Computed values

According to DFT (r2SCAN), Mn6GaGe in P-6m2 has a ρ of 7.09 g/cc, a ΔE vs. competing phases of 31 meV atom⁻¹, a cohesive energy Ec of 3.39 eV/atom and a DOS(EF) of 0.63 per eV per atom.
According to DFT (r2SCAN), In2Ta2O5 in Pm has a ρ of 7.24 g/cc, a ΔE vs. competing phases of 115 meV atom⁻¹, a cohesive energy Ec of 6.17 eV/atom and a DOS(EF) of 0.09 per eV per atom.
According to r²SCAN+rVV10, AlTiS3 in P63/mmc has a ρ of 2.93 g/cc, a ΔE vs. competing phases of 81 meV atom⁻¹, a cohesive energy Ec of 4.96 eV/atom and a DOS(EF) of 0.27 per eV per atom.
According to DFT (r2SCAN), Ni2NbSi in P21 has a ρ of 8.00 g/cc, a ΔE vs. competing phases of 58 meV atom⁻¹, a cohesive energy Ec of 5.68 eV/atom and a DOS(EF) of 0.69 per eV per atom.
At the DFT (r2SCAN) level, ZrMn2Ir3 in P-3m1 shows a ρ of 14.08 g/cc, a ΔE vs. competing phases of 107 meV atom⁻¹, a cohesive energy Ec of 6.15 eV/atom and a DOS(EF) of 0.47 per eV per atom.
According to DFT (r2SCAN), Zr3TaMo2B2N4 in Amm2 has a ρ of 8.93 g/cc, a ΔE vs. competing phases of 74 meV atom⁻¹, a cohesive energy Ec of 6.98 eV/atom and a DOS(EF) of 0.26 per eV per atom.
According to DFT (r2SCAN), Bi2O3 in P3221 has a ρ of 6.89 g/cc, a ΔE vs. competing phases of 106 meV atom⁻¹ and a cohesive energy Ec of 3.80 eV/atom. Experimentally, Bi2O3 (P21/c) has a cohesive energy of 1735.6 kJ/mol, or 3.5977 eV per atom (298.15 K, enthalpy of atomisation at 298 K). Experimentally, Bi2O3 (α (bismite), P21/c) has a density of 9.37 g/cm³ (calculated from unit cell, X-ray density).
According to DFT (r2SCAN), CoZn2In in Pnma has a ρ of 8.29 g/cc, a ΔE vs. competing phases of 39 meV atom⁻¹, a cohesive energy Ec of 2.53 eV/atom and a DOS(EF) of 0.40 per eV per atom.
According to DFT (PBEsol), VMo2C2 in R-3m has a ρ of 8.19 g/cc, a ΔE vs. competing phases of 77 meV atom⁻¹ and a DOS(EF) of 0.52 per eV per atom.
At the r²SCAN+rVV10 level, Fr4Sr3CaBi4 in P4/nmm shows a ρ of 5.76 g/cc and a ΔE vs. competing phases of 3 meV atom⁻¹.
At the r²SCAN+U level, Mg3Mo2O6 in C2/m shows a ρ of 5.10 g/cc and a ΔE vs. competing phases of 39 meV atom⁻¹.
At the DFT (PBEsol) level, La2Be2GeSi in P63mc shows a ρ of 5.50 g/cc, a ΔE vs. competing phases of 11 meV atom⁻¹ and a DOS(EF) of 0.84 per eV per atom.
At the DFT (r2SCAN) level, TaRhCu in Cmcm shows a ρ of 13.17 g/cc, a ΔE vs. competing phases of -25 meV atom⁻¹, a cohesive energy Ec of 6.15 eV/atom and a DOS(EF) of 0.28 per eV per atom.
At the DFT (r2SCAN) level, La3Os3O11 in Pn-3 shows a ρ of 9.19 g/cc, a ΔE vs. competing phases of 34 meV atom⁻¹, a cohesive energy Ec of 6.29 eV/atom and a DOS(EF) of 0.08 per eV per atom.
According to DFT (r2SCAN), TiGe3N5 in P63/mmc has a ρ of 5.51 g/cc, a ΔE vs. competing phases of 283 meV atom⁻¹, a cohesive energy Ec of 4.76 eV/atom and a DOS(EF) of 0.27 per eV per atom.
At the r²SCAN+U level, MnScMoO4 in Imma shows a ρ of 4.97 g/cc.
At the DFT (PBEsol) level, TiFe3C in Pm-3m shows a ρ of 7.45 g/cc, a ΔE vs. competing phases of 43 meV atom⁻¹ and a DOS(EF) of 0.48 per eV per atom.
At the r²SCAN+U+rVV10 level, K2VO(SeO4)2 in P212121 shows a ρ of 3.30 g/cc and a ΔE vs. competing phases of 21 meV atom⁻¹.
According to r²SCAN+rVV10, MgPdInSb3 in Imm2 has a ρ of 5.92 g/cc, a ΔE vs. competing phases of 195 meV atom⁻¹, a cohesive energy Ec of 3.08 eV/atom and a DOS(EF) of 0.39 per eV per atom.
According to DFT (r2SCAN), Sc3Pt2In3 in P-62m has a ρ of 8.92 g/cc, a ΔE vs. competing phases of -32 meV atom⁻¹, a cohesive energy Ec of 4.78 eV/atom and a DOS(EF) of 0.56 per eV per atom.
At the DFT (r2SCAN) level, Sc2Mn5 in P1 shows a ρ of 5.09 g/cc, a ΔE vs. competing phases of 23 meV atom⁻¹, a cohesive energy Ec of 3.56 eV/atom and a DOS(EF) of 0.67 per eV per atom.
At the DFT (r2SCAN) level, Ti2SiN4 in P21/c shows a ρ of 3.77 g/cc, a ΔE vs. competing phases of 67 meV atom⁻¹, a cohesive energy Ec of 6.24 eV/atom and a DOS(EF) of 0.23 per eV per atom.
According to DFT (r2SCAN), Fe2Ru3RhSn2 in Amm2 has a ρ of 10.29 g/cc, a ΔE vs. competing phases of 243 meV atom⁻¹, a cohesive energy Ec of 4.98 eV/atom and a DOS(EF) of 0.57 per eV per atom.
At the DFT (r2SCAN) level, Ba4CuInBi4 in P-1 shows a ρ of 6.74 g/cc, a ΔE vs. competing phases of 36 meV atom⁻¹, a cohesive energy Ec of 3.24 eV/atom and a DOS(EF) of 0.01 per eV per atom.
At the DFT (r2SCAN) level, Cs4NaPbNS3 in P-1 shows a ρ of 3.92 g/cc, a ΔE vs. competing phases of 64 meV atom⁻¹ and a cohesive energy Ec of 3.00 eV/atom.
At the DFT (r2SCAN) level, CoSi in P21/c shows a ρ of 6.87 g/cc, a ΔE vs. competing phases of 18 meV atom⁻¹, a cohesive energy Ec of 5.14 eV/atom and a DOS(EF) of 0.23 per eV per atom. When CoSi (B20, P213) is measured, the density is 6.5 g/cm³.
According to r²SCAN+rVV10, Cu4(SO4)Te in P1 has a ρ of 5.93 g/cc, a ΔE vs. competing phases of 117 meV atom⁻¹, a cohesive energy Ec of 4.01 eV/atom and a DOS(EF) of 0.12 per eV per atom.
At the DFT (r2SCAN) level, NiPd11Tl4H3 in P4mm shows a ρ of 12.73 g/cc, a ΔE vs. competing phases of 36 meV atom⁻¹, a cohesive energy Ec of 3.66 eV/atom and a DOS(EF) of 0.21 per eV per atom.
According to DFT (r2SCAN), Cs3K2GeO3(NH)(NH2) in Pc has a ρ of 3.44 g/cc and a cohesive energy Ec of 3.36 eV/atom.
At the r²SCAN+U level, CaCuGe2O6 in C2/c shows a ρ of 4.79 g/cc and a ΔE vs. competing phases of 34 meV atom⁻¹.
According to DFT (r2SCAN), Ca2RuIn in C2/m has a ρ of 4.70 g/cc, a ΔE vs. competing phases of 79 meV atom⁻¹, a cohesive energy Ec of 3.49 eV/atom and a DOS(EF) of 0.59 per eV per atom.
At the r²SCAN+U level, Cu3O4 in P21/c shows a ρ of 6.01 g/cc and a ΔE vs. competing phases of 79 meV atom⁻¹.